{"compound": "PbSnSSe", "space_group": "R3m", "system": "neutral native sulfur interstitial, 32-atom cell, from the pure elements", "method": "PET-MAD-S 1.6 (machine-learned potential)", "defect formation energy [eV]": 1.37}
{"compound": "Fe3Ir13", "space_group": "Amm2", "system": "neutral antisite iron on the iridium sublattice (site 3 of 7), 32-atom cell, Ir-rich", "method": "hybrid DFT (HSE06)", "remark": "doubtful: it includes the strain energy of another functional's geometry", "defect formation energy [eV]": -0.05}